Simulation summary

CaY2ZrN4 (space group P2/m) by r²SCAN -> elastic modulus c46 -2.9 GPa